Simulation summary

compound & symmetry & system & functional & remark & result \\
\hline
GaHf$_4$Ge & P4/nbm & periodic 1/1 multilayer & rMS-RPBEl & doubtful: it includes the strain energy of another functional's geometry & ΔE$_f$ -0.58 eV per atom \\
Ta$_2$CSeTe & - & two-dimensional (2D) nanosheet, 2L, parallel, top-layer Te over bottom-layer Ta & HSE06+D3(BJ) & - & electronic DOS in a window of about ±0.2 eV centered on the Fermi energy 0.167 states/eV per atom \\
nickel digermanide & Fm-3m & - & DFT-HSE06 & - & calculated bandgap energy 0.00 eV \\
Ti4CrWAl4 & P4/m & - & DFT (LDA) & doubtful: it includes the strain energy of another functional's geometry & ΔE$_f$ -0.11 eV per atom \\